{"compound": "MgNiGe3As4", "space_group": "P-1, #2", "method": "r2SCAN+rVV10", "ΔEf [eV atom⁻¹]": -0.19}
{"compound": "Sc3AlN4", "space_group": "P3m1, #156", "method": "r2SCAN meta-GGA", "ρ [g cm⁻³]": 4.05, "signed distance to the hull of all other phases (positive above) [meV atom⁻¹]": 40, "E_coh [eV atom⁻¹]": 6.36, "N(EF) [per eV per atom]": 0.07}
{"compound": "SnP2S7", "space_group": "Aea2", "method": "r2SCAN+rVV10", "magnetic moment [Bohr magnetons per atom]": 0.00}
{"compound": "Ba3Ni2O5", "space_group": "Cmcm", "method": "r2SCAN+U", "largest local moment [μ_B]": 1.52, "μ_0M_s [T]": 0.00, "energy advantage of parallel spin alignment over the best alternative arrangement [meV per magnetic atom]": -122}
{"compound": "Fe5Pt3", "space_group": "I4/mmm, #139", "system": "double counting: fixed, bands: r2scan, kelvin: 600", "method": "r2SCAN+DMFT at 600 K with a fixed double counting", "share of the density of states projected onto magnetic ions at the poorer gap edge in dynamical mean-field theory (0 if there is no gap or a wide band sets it) [%]": 0.00, "DMFT average long-lived local moment per Fe atom [μ_B]": 2.29}
{"compound": "CoMnO3(OH)", "space_group": "Pc", "method": "r2SCAN+rVV10", "bulk elastic modulus [GPa]": 221}
{"compound": "BiW2O7", "space_group": "P-1, #2", "method": "r2SCAN+U", "bulk elastic modulus [GPa]": 83}
{"compound": "MnHf2TaN5", "space_group": "Cmc2_1, #36", "method": "r2SCAN meta-GGA", "magnetic moment [Bohr magnetons per atom]": 0.00}
{"compound": "Ta6Si5", "space_group": "P-1, #2", "method": "the learned potential PET-MAD, at its own relaxed structure and not DFT's", "mean atomic volume of the MLFF-optimized structure [Å³ per atom]": 15.97, "formation energy from a machine learning potential at its own optimized geometries [eV atom⁻¹]": -0.482, "MLIP energy above competing phases (MLIP-relaxed structures) [meV atom⁻¹]": 127}
{"compound": "LuScMn2Si2", "space_group": "P2_1/c, #14", "method": "r2SCAN meta-GGA", "energy lowering from the most stable collinear to a spiral spin structure [meV per magnetic atom]": 0.0, "magnitude of the spin-spiral wave vector q [° per nm]": 0, "angular deviation δθ from collinearity for the nearest twisted spin pair in the magnetic spiral [°]": 0.00}
{"compound": "Co3Ni3Cu", "space_group": "R-3m, #166", "method": "r2SCAN meta-GGA", "ΔEf [eV atom⁻¹]": 0.02}
{"compound": "NiZrN2", "space_group": "C2/m, #12", "method": "r2SCAN meta-GGA", "ΔEf [eV atom⁻¹]": -0.87}
{"compound": "Au2O3Se3S", "space_group": "P1", "method": "r2SCAN+rVV10", "ρ [g cm⁻³]": 6.68, "signed distance to the hull of all other phases (positive above) [meV atom⁻¹]": -5, "E_coh [eV atom⁻¹]": 3.60}
{"compound": "Li14MgF16", "space_group": "I4/mmm, #139", "method": "r2SCAN meta-GGA", "G-modulus [GPa]": 50, "elastic modulus [GPa]": 121}
{"compound": "HfCuGeAs", "space_group": "P4/nmm", "method": "r2SCAN meta-GGA", "ΔEf [eV atom⁻¹]": -0.56}
{"compound": "HoNiPb5", "space_group": "P2/m, #10", "method": "r2SCAN meta-GGA", "ρ [g cm⁻³]": 10.86, "signed distance to the hull of all other phases (positive above) [meV atom⁻¹]": 45, "N(EF) [per eV per atom]": 0.55}
{"compound": "Sr8ON4", "space_group": "F-43m", "method": "derived from diffusion Monte Carlo on cohesion (with LDA's fixed nodes) and from the RPA on formation and cohesion (on r2SCAN's orbitals)", "amount by which the random phase approximation underestimates the cohesive energy [eV atom⁻¹]": 0.07}
{"compound": "Sc2Pd4GaGe", "space_group": "P4/mmm, #123", "method": "r2SCAN meta-GGA", "ρ [g cm⁻³]": 8.57, "signed distance to the hull of all other phases (positive above) [meV atom⁻¹]": 60, "E_coh [eV atom⁻¹]": 4.73, "N(EF) [per eV per atom]": 0.45}
{"compound": "GaCrGeS5", "space_group": "P2/c, #13", "method": "r2SCAN+rVV10", "ΔEf [eV atom⁻¹]": -0.71}
{"compound": "Sr2ZnSeO6", "space_group": "P6_3/mmc, #194", "method": "r2SCAN meta-GGA", "ΔEf [eV atom⁻¹]": -1.71}
{"compound": "As2Te3", "space_group": "Ia-3, #206", "measured": "As2Te3 (monoclinic, C2/m): density = 6.25 g/cm³", "method": "r2SCAN+D4", "ρ [g cm⁻³]": 5.68, "signed distance to the hull of all other phases (positive above) [meV atom⁻¹]": 94}
{"compound": "MgNi15Ge4", "space_group": "P4/mmm, #123", "method": "r2SCAN meta-GGA", "theoretical band-gap energy [eV]": 0.00}
{"compound": "SrAuSb", "space_group": "I41md", "method": "r2SCAN+rVV10", "ΔEf [eV atom⁻¹]": -0.93}
{"compound": "InGaO", "space_group": "Pbca, #61", "method": "r2SCAN meta-GGA", "magnetic moment [Bohr magnetons per atom]": 0.00}
{"compound": "HoTi3Sn", "space_group": "P4/nmm", "method": "r2SCAN meta-GGA", "remark": "4f moments left out; the magnetic order is undecided", "largest local moment [μ_B]": 0.26, "μ_0M_s [T]": 0.10, "abs(P(EF)) [%]": 0.00, "energy advantage of parallel spin alignment over the best alternative arrangement [meV per magnetic atom]": 1}
{"compound": "Mg2MnSnO6", "space_group": "R-3, #148", "method": "r2SCAN+U+rVV10", "remark": "the magnetic order is undecided", "magnetic moment [Bohr magnetons per atom]": 0.30}
{"compound": "Hg2CuTi-type Ti2MnAl", "system": "double counting: fixed, bands: pbesol, kelvin: 600", "method": "PBEsol+DMFT at 600 K with a fixed double counting", "share of the density of states projected onto magnetic ions at the poorer gap edge in dynamical mean-field theory (0 if there is no gap or a wide band sets it) [%]": 0.00}
{"compound": "MgAl2O4", "space_group": "R3m, #160", "measured": "MgAl2O4 (Fd-3m): electronic permittivity = 3 (from n squared)", "method": "r2SCAN meta-GGA", "electronic contribution to the dielectric constant from r2SCAN": 3.00}
{"compound": "(110) Ca2SnS4 surface", "space_group": "C2/m, #12", "method": "r2SCAN+rVV10", "remark": "perhaps lowered by a distortion", "E_surf [J/m^2]": 0.19}
{"compound": "Fe5CoPt2", "space_group": "R-3m, #166", "method": "r2SCAN meta-GGA", "bulk elastic modulus [GPa]": 195}
{"compound": "C11b TaNi2", "method": "r2SCAN meta-GGA", "magnetic moment [Bohr magnetons per atom]": 0.00}
{"compound": "BaMg2Sn", "space_group": "P4/nmm, #129", "method": "r2SCAN meta-GGA", "N(EF) [per eV per atom]": 0.16}